Simulation summary

an O vacancy near the interface of HfO2/SiO2 on the (001) surface of Si (0.7 Å into the amorphous SiO2 from interface 1, the upper (001) face of Si against SiO2, total charge 0, reaction: Si-Si + HF → Si-F + H-Si) was studied in HISS + transition-state theory with a kT/h prefactor (remark: one path at one site in one model; an end point may not be fully relaxed; not checked against measurements), where its log10 kr (s⁻¹, ZPE-corrected, T = 125 °C) equals -25.3 and its log10 kr (s⁻¹, ZPE-corrected, T = 400 °C) equals -9.4.